compound  symmetry  case  method  remark  result
cleavage of the Si–H bond in Si(OH)3-H by aqueous HF  -  3 further explicit waters, etchant at 1 mol/L, associative path  ωB97M-V/SMD//B3LYP-D4  this method missed its lab check  ΔE_elec of the reactant complex vs. separated reactants -35.3 kJ mol⁻¹; ΔE_el(separated reactants → TS1, Si–F formation + 2 H transfers) -3.7 kJ mol⁻¹; adduct-intermediate electronic energy measured from the reactants at infinite separation -21.8 kJ mol⁻¹; electronic energy of transition state 2, where the silicon–hydrogen bond breaks and hydrogen is transferred, relative to infinitely separated reactants 16.9 kJ mol⁻¹; E_elec(PC) rel. to isolated reactants -121.1 kJ mol⁻¹
β-Si3N4  P63/m  vacancy of N, charge -2, spin 1/2, on the N site with 3 Si at a mean 1.74 Å, about Cs symmetry, nucleus: Si with 3 N at 1.83 to 1.91 Å and 2 Si at 2.47 Å, with the most spin  DD-PBE0 on HSE06 geometries  the isotropic part lacks core polarization  ²⁹Si isotropic hyperfine coupling constant -540 MHz; anisotropic ²⁹Si hyperfine constant b (A∥ = a + 2b) -17.0 MHz
hcp Ru asymmetric 70° GB (10 -6 -4 1)/(8 -6 -2 -9) with interstitial C  -  site ranked 1 of 94 from the most stable by a learned potential, 0.99 solute atoms per nm²  PBEsol  not checked against measurements  E_seg relative to the most stable site in bulk Ru (negative if bound) -1.63 eV
interstitial H near the Al2O3/GaN(0001) interface  -  3.7 Å into the amorphous Al2O3 from interface 1, the Ga face, (0001), of GaN against Al2O3, bonded to 1 O at charge +1, bonded to 1 Al at charge -1  HSE06  one site in one model; its depth differs with its charge; this method missed its lab check  E(+1/-1) − E_V, with E_V of GaN 2.81 eV; E_C − E_t (+1/-1, GaN) 0.40 eV; trap energy E_T − E_V for the +1/-1 transition, with respect to the a-Al2O3 valence band 3.62 eV; thermodynamic transition level (+1/-1), energy below the conduction band minimum of amorphous Al2O3 1.82 eV
wurtzite BeO, 180° domain wall, (10-10) wall plane  -  the zigzag inversion boundary IDB*, at -2% biaxial strain across the polar axis  HSE06 on r²SCAN+rVV10 geometries  not checked against measurements; small changes of the gap are unreliable  calculated E_gap (of a single domain, on the supercell's k-mesh) 9.96 eV; calculated E_gap (with the walls, on the supercell's k-mesh) 9.96 eV; valence-band offset relative to a single domain -0.02 eV; conduction band edge relative to a single domain's -0.01 eV
w-aluminium nitride  -  Cr_Al defect, in its lowest form at each charge  DD-r²SCAN  not checked against measurements  lowest of the three principal elastic dipole components, charge -1, Fermi level pinned to the VBM (positive = lattice dilation) -0.1 eV; elastic dipole P_mid (intermediate eigenvalue, positive for outward expansion of the crystal), charge -1, E_F = VBM 13.8 eV; largest principal elastic dipole component, q = -1, Fermi level referenced to and set at the VBM (positive sign for lattice dilation) 13.8 eV
clean Si(001)-2×1, with its top layer of Ge  -  reaction Pb (adatom) + Ge (top layer) → Pb (top layer) + Ge (adatom) (an adatom's exchange into the top layer), 2.36 nm² cell  RPBE//r²SCAN+rVV10  not checked against measurements; a spin crossing wasn't calculated; a structure isn't fully relaxed; its electronic state is in doubt  activation energy 1.28 eV; reverse activation barrier E_a(rev) 0.52 eV
Cu substituting for Ni at the Σ9 (221)[1-10] symmetric tilt grain boundary in CsCl-type NiAl  -  1.35 solute atoms per nm²  r2SCAN  a lower structure may exist  minimum Cu-Ni distance 2.39 Å; minimum Cu-Al distance 2.42 Å; Bader charge of the Cu solute -1.25 e; dilation normal to the GB plane relative to the clean GB 0.02 Å